First-principles data

crystal & symmetry & case & method & atomic volume [A^3/atom] \\
\hline
GaNbZrC & No. 187 & P-6m2 ordered phase, 33% dissimilar pairs & PET-OMat-S (machine-learned potential) & 15.8 \\